- MgVI4 [R-3m]: SCAN+rVV10 (remark: doubtful: it includes the strain energy of another functional's geometry) formation enthalpy -1.25 eV atom⁻¹
- Li-Mg compound Li$_{2}$Mg [Cmcm]: HSE06 hybrid DFT formation enthalpy -0.03 eV atom⁻¹
- Pd-Ag-Sn compound Pd$_{2}$AgSn [Fm$\bar{3}$m]: DFT (PBEsol) B$_{0}$ 156 GPa
- molybdenum nitride (MoN$_{2}$) [P6$_{3}$/mmc], -1.2% uniaxial strain along [11-20]: DFT (PBEsol) (remark: without LO-TO splitting) ω$_{max}$(Γ) 1143 cm⁻¹
- LaAlPAs [R3m]: MACE-MPA-0+D3(BJ) (machine-learned potential) formation enthalpy -0.59 eV atom⁻¹
- Mn-Fe compound Mn$_{5}$Fe [P$\bar{6}$2m], +3.38% shear strain between [11-20] and [1-100]: DFT (PBEsol) lowest zone-centre optic mode frequency (negative when imaginary) 145.1 cm⁻¹
- Ga$_{2}$Al$_{3}$P$_{3}$Sb$_{2}$ [R3m]: HSE06 hybrid DFT formation enthalpy -0.42 eV atom⁻¹
- cesium thallium bromide (Cs$_{4}$TlBr$_{5}$) [I4], +1% biaxial strain in the (001) plane, other dimensions held: HLE16 orientationally averaged electronic relative permittivity ε$_{r}$,∞ 2.231, directionally averaged long-wavelength refractive index 1.494, Δn (n$_{e}$ − n$_{o}$) 0.000